Sr2PbSnO6 (P2_1/c, no. 14)
functional: r2SCAN meta-GGA
mean electron mass: 0.51 m_e

HgSnSe (Cmme, no. 67)
functional: r²SCAN+rVV10
states at the Fermi level per eV per atom of its element (Hg 5d): 0.005
states at the Fermi level per eV per atom of its element (Sn 5s): 0.015
states at the Fermi level per eV per atom of its element (Sn 5p): 0.082
states at the Fermi level per eV per atom of its element (Se 4p): 0.045

Cs2CuH3 (P63/mmc)
functional: r²SCAN+rVV10
electron density of states mass: 4.0 m_e
effective density of conduction states at 300 K: 2e+20 per cm³
distance to the next conduction band: 0.00 eV
hole mass: 1.2 m_e
hole density of states mass: 1.8 m_e
effective density of valence states at 300 K: 6.1e+19 per cm³

TiCoNiIr (Pmmm, no. 47)
functional: r2SCAN meta-GGA
volume: 13 Å³/atom

RbMgMnBr5 (C2/c)
functional: r²SCAN+U+rVV10
mean Bader charge (Rb): 0.86 e
mean Bader charge (Mg): 1.72 e
mean Bader charge (Mn): 1.32 e
mean Bader charge (Br): -0.78 e

C14H18Cl4 (P21/c)
functional: r²SCAN+rVV10
hole mass (at 4° from a): 9.1 m_e
hole mass (along b): 21 m_e

TiMnCoSi (F-43m)
functional: r2SCAN meta-GGA
elastic constant (C11): 456 GPa
elastic constant (C12): 131 GPa
elastic constant (C44): 149 GPa

Ca7VN6 (Pbcn, no. 60)
functional: r2SCAN meta-GGA
energy of formation: -1.1 eV/atom

Rb2SrI2Cl2 (I4/mmm, no. 139)
functional: r²SCAN+rVV10
electrons per atom (filled shells, Rb 4p): 6.0
band centre from the valence band top (filled shells, Rb 4p): -9.74 eV
electrons per atom (filled shells, I 5p): 5.7
band centre from the valence band top (filled shells, I 5p): -0.44 eV
electrons per atom (filled shells, Cl 3p): 5.8
band centre from the valence band top (filled shells, Cl 3p): -2.30 eV

Sr3Th2PuAs6 (C2/m)
functional: r²SCAN+rVV10
electrons per atom (filled shells, As 4s): 1.6
band centre from the valence band top (filled shells, As 4s): -9.45 eV
electrons per atom (filled shells, As 4p): 4.1
band centre from the valence band top (filled shells, As 4p): -1.41 eV

Cs2PbHg2Te4 (C2/m)
functional: r²SCAN + SOC
valence spin splitting: 0.00 meV
valence spin splitting coefficient α: 0.00 eV Å
conduction spin splitting: 0.00 meV
conduction spin splitting coefficient α: 0.00 eV Å

Tl2BiAuCl6 (P1, no. 1)
functional: r²SCAN+rVV10
mean Bader basin volume (Tl): 31.6 Å³
mean Bader basin volume (Bi): 20.3 Å³
mean Bader basin volume (Au): 25.3 Å³
mean Bader basin volume (Cl): 30.2 Å³

BiCrS2 (P2/c)
functional: r2SCAN meta-GGA
mean Bader charge (Bi): 0.49 e
mean Bader charge (Cr): 1.42 e
mean Bader charge (S): -0.95 e

LaPt2InSi (P4/nmm, no. 129)
functional: r2SCAN meta-GGA
absorption of a small sphere in water (400 to 700 nm): 22 μm²/μm³
absorption of a small sphere in water (700 to 1350 nm): 8.2 μm²/μm³

LiUAsO (P4/nmm)
functional: r2SCAN meta-GGA
nearest neighbours (U–O): 2.33 Å
nearest neighbours (Li–As): 2.57 Å

Mg3BiSb (P3m1, no. 156)
functional: r²SCAN+rVV10
mean Bader basin volume (Mg): 7.8 Å³
mean Bader basin volume (Bi): 55.7 Å³
mean Bader basin volume (Sb): 54.5 Å³